compound, case, functional, remark, result
interstitial H near the interface of pseudomorphic Al0.25Ga0.75N on GaN(0001), "2.5 Å into the Al0.25Ga0.75N from interface 1, the Ga face, (0001), of GaN against Al0.25Ga0.75N, bonded to 1 N at charge +1, bonded to 3 Ga at charge -1", r²SCAN, one site in one model; one charge is only metastable; the same calculation in HSE06 missed its lab check, thermodynamic charge transition level ε(+1/0) referenced to the GaN valence band maximum 2.85 eV
bare Rh(111), "Zn atom (in C2H5Zn; bonded to C, and to 3 Rh of the surface) of reacted ZnEt2 (split into C2H5Zn (on Rh) and C2H5 (on Rh)), coverage 1.01 per nm²", RPBE ΔSCF on r2SCAN+rVV10 geometries, "its lab check passed, but had no case like this; its calibration, in a metal, may not carry over; other products may be lower", zinc 2p3/2 electron binding energy below the Fermi level after calibration against a single experimental peak 1020.78 eV
additional titanium atom in the amorphous Ta₄N₅ matrix, "inserted into the largest voids, then relaxed, average over sites", r²SCAN, a learned potential made the glass, QTAIM charge of Ti at the equilibrium position 1.76 e; Bader volume of Ti at its equilibrium site 8.5 Å3; magnetic moment of Ti at rest (not at a saddle point) 0.0 μ_B; d_NN of Ti at its relaxed site 1.96 angstrom
gas-phase reaction Al(CH3CH(CH2)CH3)2(iPr-amd) → Al(CH3CH(CH2)CH3)(iPr-amd) + CH3CH(CH2)CH3, "iPr-amd: N,N'-diisopropylacetamidinate", a collision-limit estimate on r2SCAN-D4//PBE0-D3(BJ) with Lindemann falloff, not checked against measurements, "lg(k_upper / s⁻¹) at 300 °C, 100 Pa of N₂ -7.2"
the gas-phase dissociative ionization e⁻ + AlMeF2 → AlF2⁺ + CH3 + 2 e⁻, -, ωB97M-V//ωB97X-D3(BJ), not checked against measurements, thermodynamic threshold (T = 0 K) 12.30 eV
ion-pair production in the gas phase (e + CH₃CHF₂ → CH₃CF₂⁺ + H⁻ + e), "parent molecule: 1,1-difluoroethane", PBE0-D3(BJ)//ωB97X-D3(BJ), not checked against measurements, thermodynamic threshold (T = 0 K) 11.25 eV
overlayer of F atoms on the mixed Ni/Si termination of NiSi(010) (axes chosen so that b < a < c), A = 1.16 nm², rev-vdW-DF2, not checked against measurements, "mean formation energy per adsorbate at 0.9 per nm², against F₂(g) -4.29 eV; mean formation energy per adsorbate at 3.5 per nm², against F₂(g) -4.28 eV; mean formation energy per adsorbate at 6.9 per nm², against F₂(g) -4.25 eV"
"NH₂/NH-terminated β-Si₃N₄(0001) (6.0 NH₂/nm², 6.0 NH/nm²)", "etch step (*N)2(*NH)Si(OH) + HF(g) → (*N)2SiF(OH)···*NH2 (HF adding across the Si-N back bond (to *NH)), in-plane cell area of 1.50 nm²", HSE06-D3(BJ)//r2SCAN+rVV10 with a CCSD(T) cluster correction, r2SCAN+rVV10 missed its lab check on barriers; a higher saddle may lie on the way, barrier height ΔE‡ above the adsorbed pre-reaction complex 1.44 eV; transition-state energy minus the sum of the isolated reactant energies 0.83 eV; reverse barrier 0.28 eV
H interstitial near the amorphous ZrO₂/amorphous Al₂O₃ interface, "site in a-Al₂O₃ at 2.2 Å from interface no. 1, bound to 1 O in the +1 state and to 1 Al in the -1 state", HSE, one site in one model, "net spin polarization N↑ − N↓ in charge state -1 0.00 μ_B; d_min of the H atom (bond to Al, q = -1) 1.611 angstrom; intrinsic atomic orbital (IAO) partial charge of H in charge state -1 -0.23 e"
tellurium-I, C_Te, r2SCAN+rVV10, -, "unpaired-electron count n_unp at a net charge of 0 0.0; unpaired-electron count n_unp at a net charge of -1 1; unpaired-electron count n_unp at a net charge of -2 0.0; local magnetic moment on the C atom in charge state -1, within its PAW sphere 0.14 μ_B"
a-In–Ga–Zn–O with cation ratio In:Ga:Zn = 4:1:1, "O atom (bonded to 3 In and 1 Zn; 3.67 Å from the defect) at an O vacancy holding one H (charge +1; as H on metal; the missing O was bonded to 2 In, 1 Ga and 1 Zn; nearest metals In at 2.1 Å, Ga at 2.1 Å, In at 2.2 Å, Zn at 2.4 Å and Zn at 3.4 Å)", LAK on r2SCAN geometries, such values missed their lab check; a learned potential made the glass, electric quadrupole coupling constant C_Q of the O-17 nucleus -2.48 MHz
isolated neutral Ca–I diatomic system, "energies in the center-of-mass system, collision at zero impact parameter, lowest state found", scalar-relativistic r2SCAN, not checked against measurements, r_min at 1 eV 2.073 angstrom; r_min at 3 eV 1.981 angstrom; r_min at 10 eV 1.781 angstrom; r_min at 30 eV 1.506 angstrom; r_min at 100 eV 1.167 angstrom; r_min at 300 eV 0.872 angstrom